Calculated properties

With transition-state theory on r²SCAN+rVV10, we obtain for the reaction O-[C5H13O2Si]* + HfCp(NMe2)3 → O-Hf(C5H5)(NMe2)2* + [C5H13O2Si]NMe2 (HfCp(NMe2)3 = (cyclopentadienyl)tris(dimethylamido)hafnium) at a full inhibitor layer of trimethoxy(propyl)silane (bound by Si(nPr)(OMe)3 + H* → SiC5H13O2* + CH4O; 2.8 per nm²), less one molecule per cell, on amorphous SiO<sub>2</sub> surface bearing 4.1 OH groups per nm² (1.45 nm² surface unit cell, gas-phase pressure of 10 Pa) (remark: not checked against measurements; an unconfirmed saddle; one patch of a glass that a learned potential made; the slab has a lower form; with estimated vibrations) a log10 of the prefactor of the reaction from the adsorbed state in s⁻¹ (250 °C) of 10.2 and a log10 of the rate constant of the reaction from the adsorbed state in s⁻¹ (250 °C) of -15.0.
Calculations on the reaction Hf(NMe2)4 → C8H23HfN4* + H* (by C-H scission; Hf(NMe2)4 = tetrakis(dimethylamido)hafnium) at a full inhibitor layer of pyrrole (bound by pyrrole → C4H4N* + ½ H2; 4.7 per nm²) on clean W(110) (1.48 nm² surface unit cell, gas-phase pressure of 10 Pa) with transition-state theory on r²SCAN+rVV10 (remark: not checked against measurements; an unconfirmed saddle; with estimated vibrations) yield a log10 of the prefactor of the reaction from the adsorbed state in s⁻¹ (250 °C) of 8.5 and a log10 of the rate constant of the reaction from the adsorbed state in s⁻¹ (250 °C) of -10.3.
Calculations on the reaction Ru(tmm)(CO)3 → Ru(tmm)(CO)2* + CO (Ru(tmm)(CO)3 = tricarbonyl(trimethylenemethane)ruthenium) at a full inhibitor layer of 1,2,4-triazole (bound by triazole + NH2* → C2H2N3* + NH3; 3.4 per nm²), less one molecule per cell, on amorphous Si<sub>3</sub>N<sub>4</sub> with 4.3×10¹⁴ cm⁻² NH<sub>2</sub> and 4.3×10¹⁴ cm⁻² NH (1.16 nm² surface unit cell, gas-phase pressure of 10 Pa) with transition-state theory on r²SCAN+rVV10 (remark: not checked against measurements; its edge-sharing tetrahedra may be unusually reactive; one patch of a glass that a learned potential made; the slab has a lower form; with estimated vibrations) yield a log10 of the prefactor of the reaction from the adsorbed state in s⁻¹ (250 °C) of 13.5 and a log10 of the rate constant of the reaction from the adsorbed state in s⁻¹ (250 °C) of -6.0.
Calculations on the reaction Ru(tmm)(CO)3 → Ru(tmm)(CO)2* + CO* (Ru(tmm)(CO)3 = tricarbonyl(trimethylenemethane)ruthenium) at a full inhibitor layer of aniline (bound by aniline → C6H6N* + ½ H2; 5.4 per nm²), less one molecule per cell, on bare Cu(111) (1.48 nm² cell, gas at 10 Pa) with transition-state theory on r²SCAN+rVV10 (remark: not checked against measurements; a surface atom is drawn up, over an unknown barrier; from a constrained structure, not a true saddle; with estimated vibrations) yield a log10 of the prefactor of the reaction from the adsorbed state in s⁻¹ (250 °C) of 13.0 and a log10 of the rate constant of the reaction from the adsorbed state in s⁻¹ (250 °C) of -18.9.
Calculations on the reaction O-H* + Hf(MeCp)2Me(OMe) → O-Hf(MeCp)2Me* + MeOH (Hf(MeCp)2Me(OMe) = methoxo(methyl)bis(methylcyclopentadienyl)hafnium) at a full inhibitor layer of acetylacetone (enol) (bound by Hacac + OH* → C5H7O2* + H2O; 3.3 per nm²), less one molecule per cell, on amorphous HfO<sub>2</sub> surface bearing 6.7 OH groups per nm² (1.19 nm² surface unit cell, gas-phase pressure of 10 Pa) with transition-state theory on r²SCAN+rVV10 (remark: not checked against measurements; a spectator ligand has slipped on or left its metal; one patch of a glass that a learned potential made; with estimated vibrations) yield a log10 of the prefactor of the reaction from the adsorbed state in s⁻¹ (250 °C) of 10.8 and a log10 of the rate constant of the reaction from the adsorbed state in s⁻¹ (250 °C) of -10.7.
Calculations on the reaction RuCp2 → C10H9Ru* + H* (by C-H scission, on the surface's metal atoms; RuCp2 = bis(cyclopentadienyl)ruthenium) at a full inhibitor layer of acetylacetone (enol) (bound by Hacac → C5H7O2* + ½ H2; 3.4 per nm²) on clean TiN(100) (1.78 nm² surface unit cell, gas-phase pressure of 10 Pa) with transition-state theory on r²SCAN+rVV10 (remark: not checked against measurements; from a constrained structure, not a true saddle; with estimated vibrations) yield a log10 of the prefactor of the reaction from the adsorbed state in s⁻¹ (250 °C) of 12.8 and a log10 of the rate constant of the reaction from the adsorbed state in s⁻¹ (250 °C) of -40.3.
With transition-state theory on r²SCAN+rVV10, we obtain for the reaction Hf(OtBu)4 → Hf(OtBu)3* + OtBu* (Hf(OtBu)4 = tetrakis(tert-butoxo)hafnium) at a full inhibitor layer of acetylacetone (enol) (bound by Hacac → C5H7O2* + ½ H2; 2.5 per nm²), less one molecule per cell, on clean Ru(0001) (1.57 nm² surface unit cell, gas-phase pressure of 10 Pa) (remark: not checked against measurements; from a constrained structure, not a true saddle; with estimated vibrations) a log10 of the prefactor of the reaction from the adsorbed state in s⁻¹ (250 °C) of 11.8 and a log10 of the rate constant of the reaction from the adsorbed state in s⁻¹ (250 °C) of 1.7.
Calculations on the reaction MoOCl4 → MoOCl3* + Cl* at a full inhibitor layer of bis(dimethylamino)dimethylsilane (bound by SiMe2(NMe2)2 → SiC6H17N2* + ½ H2; 2.0 per nm²), less one molecule per cell, on clean Mo(110) (1.54 nm² surface unit cell, gas-phase pressure of 10 Pa) with transition-state theory on r²SCAN+rVV10 (remark: not checked against measurements; with estimated vibrations) yield a log10 of the prefactor of the reaction from the adsorbed state in s⁻¹ (400 °C) of 13.2 and a log10 of the rate constant of the reaction from the adsorbed state in s⁻¹ (400 °C) of 12.5.
Calculations on the reaction MoF6 → MoF5* + F* at a full inhibitor layer of butylphosphonic acid (bound by BuPO3H2 + OH* → PC4H10O3* + H2O; 5.4 per nm²), less one molecule per cell, on amorphous Al<sub>2</sub>O<sub>3</sub> surface bearing 7.2 OH groups per nm² (1.11 nm² surface unit cell, gas-phase pressure of 10 Pa) with transition-state theory on r²SCAN+rVV10 (remark: not checked against measurements; a higher saddle may lie on the way; an unconfirmed saddle; one patch of a glass that a learned potential made; the reference layer relaxed to a lower form; the slab has a lower form; with estimated vibrations) yield a log10 of the prefactor of the reaction from the adsorbed state in s⁻¹ (400 °C) of 10.3 and a log10 of the rate constant of the reaction from the adsorbed state in s⁻¹ (400 °C) of 2.7.